DFT-HSE06 run on h-boron nitride, vacancy-N pair (VB–NB), at the measured lattice, charge -2, spin 1/2, about C1 symmetry, nucleus: B with 3 N at 1.43 to 1.48 Å, 2.39 Å from the atom with the most spin finished: CQ(¹¹B) = 3.19 MHz, EFG asymmetry parameter η = 0.28, spin density integrated over the atom's Voronoi cell = 0.088 electrons, spin-up minus spin-down s occupation in the atom's PAW sphere = 0.002 electrons, local p-channel spin population (PAW-sphere projection) = 0.043 electrons
rev-vdW-DF2 run on hydroxylated monoclinic HfO2(001), with 7.6 bridging OH per nm², band of the bend of OH bonded to two Hf (the 2nd highest in wavenumber of 5 such; 4 modes per cell) at the reacting site before the step O-H* + HfCl4 → O-HfCl3* + HCl, 1.1 nm² cell (remark: not checked against measurements) finished: infrared intensity per cell for polarization perpendicular to the surface = 80 km/mol
r2SCAN on HSE06 geometries run on gallium nitride, vacancy-Zn pair (VGa–ZnGa), charge -1, spin 3/2, about C1 symmetry, nucleus: Ga with 4 N at 1.93 to 1.95 Å, 5.16 Å from the atom with the most spin (remark: the sign means little, as η is near 1) finished: nuclear quadrupole coupling constant (NQCC) of gallium-69 = -8.47 MHz
r2SCAN-D4//ωB97X-D3(BJ) run on abstraction SiH(CH3)3(g) + CH3(g) → SiH(CH2)(CH3)2(g) + CH4(g) (remark: the same calculation in ωB97M-V missed its lab check on activation energies) finished: enthalpy of activation at 298 K (doublet pathway, from separated reactants) = 36.9 kJ mol⁻¹
r2SCAN on HSE06 geometries run on rutile germanium dioxide (No. 136), Al-Al pair (AlGe–AlGe), charge -1, spin 1/2, about Cs symmetry, nucleus: O with 2 Ge at 1.85 to 1.88 Å and 1 Al at 1.88 Å, 2.65 Å from the atom with the most spin, mean of 2 alike (remark: in a test radical the isotropic part was over 25% off the all-electron value) finished: isotropic hyperfine parameter a for ¹⁷O = -4.71 MHz, electron–nuclear dipolar coupling constant T for ¹⁷O (A∥ = A_iso + 2T) = -6.53 MHz
DFT-r2SCAN run on magnesium oxide, H-Ga pair (H_{i}–Ga_{Mg}), in the q = 0 charge state (remark: such values missed their lab check, which had only other elements) finished: initial-state contribution to the Mg 2p XPS binding-energy shift from the pristine crystal, averaged over 3 atoms 2.6 Å from the defect centre = 0.15 eV, initial-state Mg 2p core-level shift ΔEB with respect to the perfect crystal for the atom at 3.0 Å from the defect centre = -0.04 eV, initial-state contribution to the Mg 2p XPS binding-energy shift from the pristine crystal, averaged over 3 atoms 3.4 Å from the defect centre = 0.25 eV, initial-state contribution to the Mg 2p XPS binding-energy shift from the pristine crystal, averaged over 2 atoms 4.0 Å from the defect centre = -0.51 eV
DFT-PBEsol run on Cr3Si (Pm-3n), randomly placed Cr vacancies, 6.2 per 100 lattice sites, or 8% of the Cr sites, begun with parallel moments (remark: from only one cell) finished: N(EF) = 0.77 states/(eV atom)
LAK on r2SCAN geometries run on non-crystalline In-Zn oxide of metal composition In:Zn = 2:1, O atom (bonded to 2 In and 1 Zn; 3.03 Å from the defect) at interstitial H (charge -1; as H on metal; nearest metals Zn at 1.6 Å, Zn at 2.4 Å, In at 2.7 Å, In at 3.3 Å and In at 3.4 Å) (remark: such values missed their lab check; a learned potential made the glass; usually not the lowest form at this charge) finished: C_Q(¹⁷O) = 4.74 MHz
transition-state theory with Eckart tunneling on r2SCAN-D4//ωB97X-D3(BJ) run on the gas-phase ligand exchange PtH(CH3)2Cp + AlH3 → PtH2(CH3)Cp + AlH2(CH3) (remark: not checked against measurements) finished: log₁₀[k∞(100 °C)/(cm³ molec⁻¹ s⁻¹)] = -17.5, log₁₀[k∞(200 °C)/(cm³ molec⁻¹ s⁻¹)] = -16.8, log₁₀[k∞(300 °C)/(cm³ molec⁻¹ s⁻¹)] = -16.3, log₁₀[k∞(400 °C)/(cm³ molec⁻¹ s⁻¹)] = -15.9
r2SCAN+rVV10 run on (101) surface of α-cristobalite SiO2 with 4.9 Q³ silanols/nm², gain peak (mostly the O-H stretch of weakly hydrogen-bonded OH bonded to Si; the lower in wavenumber of 2 such) in the infrared difference spectrum (after less before, reacting groups only, field normal to the surface, 20 cm-1 line width) of the step O-SiMe3* + AlCl3 → O-AlCl2* + SiMe3Cl (earlier: SiMe3(NMe2) binds at O-H and loses NMe2 as HNMe2), lateral cell size 1.6 nm² (remark: not checked against measurements; the product may have lower forms) finished: height-matched single-line IR intensity gained per simulation cell = 130 km/mol
r2SCAN+rVV10 run on pristine AlAs(001) c(4×4)β, neutral Si atom on Al's site, 1.28 nm² slab cell finished: average bond distance ⟨r⟩ to the surrounding host atoms for Si in the third atomic plane = 2.37 angstrom, mean Si-host bond length in the fourth subsurface layer = 2.39 angstrom, mean length of the Si atom's bonds to the host (in the seventh atomic layer) = 2.38 Å, mean nearest-neighbour Si–host distance in the ninth atomic layer = 2.40 angstrom
DFT-r2SCAN run on W substituting for Mo at the tetragonal MoSi2(110)/Ti-terminated TiN(111) coincidence interface, most stable solute position, Γ = 1/0.71 atoms/nm², 4:9 interface supercell, twisted by 0.1°, TiN lattice strained 0.9% and 0.6% (remark: an idealized interface, with no sites tried inside the TiN) finished: d_min(W-Si) at the W solute = 2.57 angstrom, d_min(W-Ti) at the W solute = 2.80 angstrom, d_min(W-Mo) at the W solute = 3.18 angstrom, Bader charge of solute W = -0.38 e, μ_Hirshfeld(W solute) = 0.00 Bohr magnetons, volume of the Voronoi polyhedron around the W solute = 14.1 Å3